Computed values

Formula  Symmetry  System  Functional  Calculated energy gap [eV]
Sr₂Ca₄TeSe₅  C2, No. 5  under +3.38% shear between [100] and [010]  DD-r²SCANH  3.4
CsRb₂Ir₃Se₆  Cm, No. 8  with the lattice vectors of CsRb₂Ir₃S₆  hybrid DFT (HSE06)  2.1
ZrNi₂P₂  I4/mmm, No. 139  -  MS-B86bl  0.0
CdIn₂SnO₆  R3, No. 146  uniaxially strained by +3% along [1-100], zero transverse strain  hybrid DFT (HSE06)  2.4